Computed values

1. Ti-Nb-Mn compound TiNbMn4 (P6_3mc), double counting: fixed, bands: r2scan, kelvin: 600: r²SCAN+DMFT at 600 K with a fixed double counting, paramagnetic E_g (DMFT, paramagnetic) 0.0 eV, effective mass enhancement from dynamical mean-field theory 1.37, coefficient of the T-linear electronic heat capacity per formula unit in DMFT 28.7 mJ/(mol K²), largest long-lived local moment along one axis in paramagnetic DMFT 0.41 μ_B, largest equal-time local moment ⟨m_z²⟩^(1/2) from dynamical mean-field theory (DMFT) 1.99 μ_B
2. IrO5P2 (P321): r²SCAN+rVV10 magnetization M 0.00 μB per atom
3. Bi2CuInO6 (Pbca): r²SCAN+rVV10 magnetization M 0.00 μB per atom
4. PaOs3B (protactinium osmium boride) (Pm-3m), (111) surface plane: DFT (r2SCAN) surface energy 2.54 J m⁻²
5. WOs7 (P-6m2): DFT (r2SCAN) B_0 412 GPa
6. S (C2): rev-vdW-DF2 energy above the convex hull of competing phases 21 meV atom⁻¹
7. La2FeMoO6 (lanthanum iron molybdenum oxide) (P2_1/c): hybrid DFT (HSE06) E_form -2.70 eV per atom
8. In2O5Si (Pbcm): DFT (r2SCAN) theoretical direct gap E_g^dir 2.82 eV
9. Al4Ge3 (aluminum germanide) (Pnnm): DFT (r2SCAN) theoretical E_g 0.14 eV
10. CrTiSiO5 (C2/c): r²SCAN+U maximum local magnetic moment 2.39 μ_B, saturation magnetization 0.00 T, energy of the lowest non-ferromagnetic order relative to the ferromagnetic state -111.5 meV per magnetic atom
11. MnO7RuS (C222_1): r²SCAN+U+rVV10 mass density 4.03 g cm⁻³, energy above the convex hull of competing phases 154 meV atom⁻¹
12. Mg2OF2 (R-3m): r²SCAN+rVV10 G 35 GPa, Young's modulus 87 GPa
13. Ba2AgC (barium silver carbide) (R-3m): DFT (r2SCAN) E_form -0.09 eV per atom
14. divanadium phosphide (Amm2): DFT (r2SCAN) mean atomic volume 12.6 Å³/atom
15. rubidium metaphosphate (101) (C2/c): DFT (r2SCAN) surface energy 0.09 J m⁻²
16. Ca2Bi2SiO4(PO4)2 (P1): r²SCAN+rVV10 G 29 GPa, Young's modulus 73 GPa
17. Sr2Ga3Si4 (strontium gallium silicide) (Cm): DFT (r2SCAN) mass density 4.00 g cm⁻³, energy above the convex hull of competing phases 84 meV atom⁻¹, cohesive energy of the solid 3.74 eV per atom, N(E_F) 0.23 per eV per atom
18. Ti5NiSb2 (titanium nickel antimonide) (I4/mcm): DFT (PBEsol) magnetization M 0.00 μB per atom
19. ZnScNb2N5 (zinc scandium niobium nitride) (P4/mmm): DFT (r2SCAN) E_form -0.85 eV per atom
20. Mg-Ru compound MgRu5 (P312): DFT (r2SCAN) mean atomic volume 14.9 Å³/atom
21. Mn3Ir (Cmcm): DFT (r2SCAN) magnetization M 0.97 μB per atom
22. Fe4I6S (C2): r²SCAN+U+rVV10 m_net per magnetic atom (spins free to rotate) 0.00 μ_B
23. Ba2La2NiAs4 (Fd-3m): DFT (r2SCAN) maximum local magnetic moment 0.45 μ_B, saturation magnetization 0.00 T, absolute spin polarisation at the Fermi level 0.00 %, energy of the lowest non-ferromagnetic order relative to the ferromagnetic state -6 meV per magnetic atom
24. PtAu2O5 (platinum gold oxide) (P2_1/c): DFT (r2SCAN) E_form -0.29 eV per atom